HCl-modified α-quartz SiO₂(0001) (initially bare, siloxane-bridged, 0.7 HCl/nm²), recoil ejection of Cl from the surface, kick along the outward normal to the Cl atom, which has 1 Cl-Si bond to the surface and is outermost, 1.44 nm² cell at 0 K by r2SCAN meta-GGA -> Cl–Si bond length to the surface before the recoil 2.01 angstrom, q(Cl) of the kicked atom (Bader partitioning, before recoil) -0.74 e, pre-recoil average Bader net charge of the silicon atoms bonded to it 3.17 e